| compound | space group | system | theory | remark | result |
|---|---|---|---|---|---|
| inverse spinel NiFe2O4 | Imma | Co substituting for Ni, 1 in 4 | EV93 | doubtful: the moment doesn't fit the electron count, so bands are partly filled on this k-mesh | net spin moment of the cell 40.41 μB; largest spin moment on one atom 3.984 μB |
| Sb2SnTe3Se2 | P1 | - | r2SCAN+D3(BJ) | - | electron effective mass 0.63 electron masses |